Calculated properties

At the RPBE on r2SCAN+rVV10 geometries level, (001)-oriented polar orthorhombic ZrO2 (space group Pca2_1) between short-circuited (110)-oriented tungsten electrodes (8 cation planes thick, bcc W strained to fit the film, abrupt single-domain model, polarization counted from cubic fluorite, with 1/2 F added for each outermost cation at its top interface, at the top electrode) (remark: the same calculation in r2SCAN+rVV10 missed its lab check; includes any change in the interface's bonding) shows a change in electron Schottky barrier height on polarization reversal (P away from minus toward the electrode) of -0.43 eV.
At the PBEsol ΔSCF on HSE06 geometries level, an Al atom (bonded to 4 O at 1.68 to 1.77 Å; 3.4 Å from the defect's centre; 1.5 Å into the amorphous Al2O3 from the interface) at In on Al's site (charge 0; 0.9 Å into the amorphous Al2O3 from the interface) in a stack of amorphous Al2O3 on amorphous InGaZn4O7 (remark: atoms' shifts narrowly missed their lab check; one small model of the interface; the frozen core made Al's shifts 12% off in test molecules) shows an Al 2p core-level shift (CLS) referenced to the same atom in the defect-free cell of -0.26 eV, an initial-state part of the defect-induced Al 2p BE shift (same atom, with vs. without the defect) of -0.22 eV and an Al 2p ΔBE, final-state part (with defect minus without, same atom) of -0.04 eV.
According to DD-PBE0 on HSE06 geometries, N on O's site next to Ta on Zr's site in monoclinic ZrO2 [P21/c] (charge -1, spin 1/2, on the O site with 4 Zr at a mean 2.21 Å, about C1 symmetry, nucleus: N with 1 Ta at 2.11 Å and 3 Zr at 2.12 to 2.19 Å, part of the defect, 2.11 Å from the atom with the most spin) has a ¹⁴N isotropic hyperfine coupling constant of -3.73 MHz, an axial part b of the ¹⁴N hyperfine interaction (A∥ = a_iso + 2b) of 1.13 MHz, a ¹⁴N nuclear quadrupole coupling constant of 0.70 MHz and a spin-up minus spin-down electron count in the atom's Voronoi cell of 0.029 electrons.
At the r2SCAN meta-GGA level, a Ga atom (bonded to 4 O; 3.84 Å from the defect) at an O vacancy holding two H (charge 0; as two H on metals; the missing O was bonded to 1 Ga and 3 Zn; nearest metals Ga at 1.8 Å, Zn at 2.0 Å, Zn at 2.7 Å, Zn at 2.8 Å and Zn at 3.1 Å) in amorphous Ga-Zn oxide (Ga:Zn = 1:5) (remark: such values missed their lab check; a learned potential made the glass) shows a ⁷¹Ga C_Q of 16.7 MHz and a quadrupolar asymmetry of 0.20.
At the r2SCAN meta-GGA level, a Pd-for-Mg substitution in orthorhombic MgZnO2 [Pmc21] (an ordered alloy) shows a Q_Bader(Pd), q = +2 of 1.34 e, a Q_Bader(Pd), q = +1 of 1.13 e, a Q_Bader(Pd), q = 0 of 0.89 e and a Q_Bader(Pd), q = -1 of 0.37 e.
According to r2SCAN-D4//ωB97X-D3(BJ), the reactant complex of the gas-phase oxidative addition Ru(acac)2(CO) + HI → RuH(acac)2I(CO) (singlet; acac: acetylacetonate) (remark: not checked against measurements) has a ΔH(298 K) relative to separated reactants of -53.6 kJ/mol.
At the HSE06 on r2SCAN geometries level, the Cd vacancy at the Cd-core 30° Shockley partial in cubic cadmium telluride [F-43m] (Burgers vector 1/6⟨112⟩, line along ⟨110⟩, glide plane (111), core structure: glide set, unreconstructed, one defect per 18.5 Å of line) (remark: the same calculation in r2SCAN missed its lab check in Si; includes the potential of a charged line, which depends on the cell) shows a defect–dislocation binding energy for q = -2, positive for attraction of 1.37 eV.
According to HSE06 hybrid DFT, a Ru-for-Al substitution in aluminum nitride (charge 0, spin 1/2, about C1 symmetry, nucleus: Ru with 4 N at 2.01 to 2.10 Å, part of the defect and with the most spin) (remark: not checked against measurements) has a quadrupolar coupling constant of ruthenium-101 of -132 MHz and a η_EFG of 0.70.
According to r2SCAN meta-GGA, a C-for-O substitution in hexagonal lanthanum oxide [P-3m1] (net spin 1 μB at charge +5 and 0 μB at charge +4, in a metastable form at charge +5) (remark: it has rearranged away from the named sites; one charge is never the lowest (negative U); an unsure charge correction; one charge would lose its carrier to a band; the host also self-traps holes; from an extrapolated curve; such barriers missed their lab check, and real ones can be far lower) has a classical activation energy for hole capture at charge +4, from the CC diagram of 0.31 eV and a Marcus barrier for hole capture in charge state +4 of 0.32 eV.
According to r2SCAN meta-GGA, a suspended (01-12)-oriented film, 0.85 nm in thickness, of trigonal Pt2Al3 [P-3m1] (12 atomic layers) (remark: this method missed its lab check on elements' work functions) has a work function Φ of 4.71 eV.
According to r2SCAN meta-GGA, an O atom (neighbours Ga at 1.86 Å (which has 4 O), Zn at 2.01 Å (4 O), Zn at 2.06 Å (4 O), In at 2.43 Å (4 O); 5.17 Å from the defect) at an O vacancy holding one H (charge 0; as H on metal; the missing O was bonded to 2 In and 2 Zn; nearest metals Zn at 1.7 Å, Zn at 1.8 Å, Ga at 2.7 Å, In at 2.7 Å and Ga at 3.3 Å) in amorphous InGaZnO4 (cooled at 270 K/ps) (remark: a learned potential made the glass; it may ionize in a larger cell; this form is never the stable one in HSE06) has an integrated s spin density within the atom's PAW sphere of 0.010 electrons and a l = 1 projected spin population in the atom's PAW augmentation sphere of 0.056 electrons.
According to harmonic transition-state theory on r2SCAN+rVV10//rev-vdW-DF2, the reaction Si2H6* → 2 SiH3* on Ni/Si-terminated NiSi(111) precovered with 1.3 iPr-amd per nm² (1.54 nm² cell, iPr-amd: N,N'-diisopropylacetamidinate) (remark: the same calculation in rev-vdW-DF2 missed its lab check on clean surfaces' barriers; an adsorbed state may be short-lived) has a log₁₀ of the forward rate constant kf (s⁻¹) at 200 °C of 7.0, a log₁₀ of the forward rate constant kf (s⁻¹) at 300 °C of 7.6 and a log₁₀ of the forward rate constant kf (s⁻¹) at 400 °C of 8.0.